First-principles data

Formula  Symmetry  Functional  E_form [eV/atom]
monoclinic FeGeSe  P2₁/c  DFT (r2SCAN)  -0.1
trigonal Cs₂FeCuH₆  P3̄m1  DFT (r2SCAN)  -0.2